{"compound": "MgCu₂Se₂", "space_group": "R3̄m", "system": "(101̄1)-oriented surface, thickness t = 10.0 Å", "method": "HSE06", "mean nearest-neighbour distance [angstrom]": 2.464, "extent of the slab's atomic coordinates along the surface normal [angstrom]": 8.548, "shortest nearest-neighbor distance [angstrom]": 2.404}
{"compound": "PdAg4Sn", "space_group": "C2/m", "system": "(010) surface, 6.4 Å film", "method": "r2SCAN", "mean nearest-neighbour distance [angstrom]": 2.790, "extent of the slab's atomic coordinates along the surface normal [angstrom]": 4.570, "shortest nearest-neighbor distance [angstrom]": 2.775}
{"compound": "Zr₃Pt₃ZnAl₂", "space_group": "Amm2", "system": "(010)-oriented surface, thickness t = 12.2 Å", "method": "r2SCAN", "mean nearest-neighbour distance [angstrom]": 2.646, "extent of the slab's atomic coordinates along the surface normal [angstrom]": 10.53, "shortest nearest-neighbor distance [angstrom]": 2.534}
{"compound": "Mn₄Co₃Ni", "space_group": "P4/mmm", "system": "(110)-oriented surface, thickness t = 6.0 Å", "method": "r2SCAN", "mean nearest-neighbour distance [angstrom]": 2.457, "extent of the slab's atomic coordinates along the surface normal [angstrom]": 4.191, "shortest nearest-neighbor distance [angstrom]": 2.428}
{"compound": "Ti₂PdNi₂", "space_group": "P4/mbm", "system": "(100)-oriented surface, thickness t = 10.1 Å", "method": "r2SCAN", "mean nearest-neighbour distance [angstrom]": 2.465, "extent of the slab's atomic coordinates along the surface normal [angstrom]": 8.661, "shortest nearest-neighbor distance [angstrom]": 2.360}
{"compound": "Heusler ErPd₂In", "system": "(110)-oriented surface, thickness t = 4.7 Å", "method": "PBEsol", "mean nearest-neighbour distance [angstrom]": 2.755, "extent of the slab's atomic coordinates along the surface normal [angstrom]": 2.885, "shortest nearest-neighbor distance [angstrom]": 2.750}
{"compound": "Zr3Ir", "space_group": "I-42m", "system": "(100) surface, 13.3 Å film", "method": "r2SCAN", "mean nearest-neighbour distance [angstrom]": 2.671, "extent of the slab's atomic coordinates along the surface normal [angstrom]": 12.37, "shortest nearest-neighbor distance [angstrom]": 2.503}
{"compound": "Hf₂NbVN₄", "space_group": "Cm", "system": "(010)-oriented surface, thickness t = 4.7 Å", "method": "r2SCAN", "mean nearest-neighbour distance [angstrom]": 2.058, "extent of the slab's atomic coordinates along the surface normal [angstrom]": 3.133, "shortest nearest-neighbor distance [angstrom]": 1.851}